Simulation summary

ZnCdSi (space group P-6m2, no. 187) by PET-MAD-S 1.6 (machine-learned potential) → elastic stiffness constant C44 4.88 GPa